Calculated properties

Cd2CuO8P2 (P-1), (001) face, 13.0 Å film by HSE → mean nearest-neighbor separation 1.666 Å, film thickness measured between the outermost atomic centers 11.07 Å, shortest interatomic distance 1.519 Å
B2CoCr2 (P4/mbm), (101) face, 6.5 Å film by r²SCAN → mean nearest-neighbor separation 1.989 Å, film thickness measured between the outermost atomic centers 6.042 Å, shortest interatomic distance 1.738 Å
Ba2Ga2Pd, thin film exposing the (001) face, about 11 Å thick (on the ordered crystal's own axes), with Al for the outermost Ga by GGA-PBEsol → mean nearest-neighbor separation 2.847 Å, vertical height h between the lowest and highest atoms 8.379 Å, separation between a replacement atom and the closest atom in the rest of the thin film 2.478 Å
CaIr2O6 (P-31m), (10-11) surface, 13.2 Å film by r²SCAN (remark: doubtful) → mean nearest-neighbor separation 1.964 Å, film thickness measured between the outermost atomic centers 12.14 Å, shortest interatomic distance 1.790 Å
Au2BiSn (P-6m2), (11-20) face, 8.9 Å film by r²SCAN → mean nearest-neighbor separation 2.821 Å, film thickness measured between the outermost atomic centers 7.050 Å, shortest interatomic distance 2.774 Å
UGeO4 (I41/a), (001) surface, 5.5 Å film by GGA-PBEsol → mean nearest-neighbor separation 1.858 Å, film thickness measured between the outermost atomic centers 4.436 Å, shortest interatomic distance 1.767 Å
AgBaZn2 (R-3m), (11-20) face, 9.0 Å film by r²SCAN → mean nearest-neighbor separation 2.784 Å, film thickness measured between the outermost atomic centers 7.546 Å, shortest interatomic distance 2.528 Å
NiNbP2 (P63/mmc), (11-20) surface, 8.4 Å film by r²SCAN → mean nearest-neighbor separation 2.281 Å, film thickness measured between the outermost atomic centers 6.814 Å, shortest interatomic distance 2.166 Å
Ti3MoAl2 (P-3m1), (10-10) surface, 11.6 Å film by r²SCAN → mean nearest-neighbor separation 2.671 Å, film thickness measured between the outermost atomic centers 10.23 Å, shortest interatomic distance 2.623 Å
layered perovskite O4Sr2V, (100) face, 9.4 Å film by r²SCAN → mean nearest-neighbor separation 2.082 Å, film thickness measured between the outermost atomic centers 7.776 Å, shortest interatomic distance 1.787 Å
B2V3 (P4/mbm), (101) face, 5.3 Å film by r²SCAN → mean nearest-neighbor separation 2.021 Å, film thickness measured between the outermost atomic centers 4.593 Å, shortest interatomic distance 1.731 Å
LaRuFeP2 (I-4m2), (100) surface, 5.9 Å film by r²SCAN → mean nearest-neighbor separation 2.353 Å, film thickness measured between the outermost atomic centers 4.495 Å, shortest interatomic distance 2.123 Å